First-principles data

When a free-standing (101)-cut membrane of rutile-structured GeO<sub>2</sub> (P42/mnm) comprising 6 cationic layers (1 O per face swapped for 2 Cl each, both faces, 2×1 cell of area 46 Å²) is calculated with r2SCAN+rVV10 (remark: not checked against measurements), the mean bond length of Cl bound to 1 cation (at the face with the higher vacuum level) is 2.14 Å, the mean Bader charge of Cl bound to 1 cation (at the face with the higher vacuum level) is -0.48 e, the mean bond length of O bound to 2 cations (at the face with the higher vacuum level) is 1.80 Å, the mean Bader charge of O bound to 2 cations (at the face with the higher vacuum level) is -1.21 e, the mean bond length of O bound to 3 cations (at the face with the higher vacuum level) is 1.90 Å and the mean Bader charge of O bound to 3 cations (at the face with the higher vacuum level) is -1.28 e.